Simulation summary

Y4Ge (Pbcm) | r2SCAN | heat of formation -0.41 eV/atom
Mg$_{2}$O(SO$_{4}$) (#62) | r2SCAN+U+rVV10 | total magnetic moment per atom 0.00 μB per atom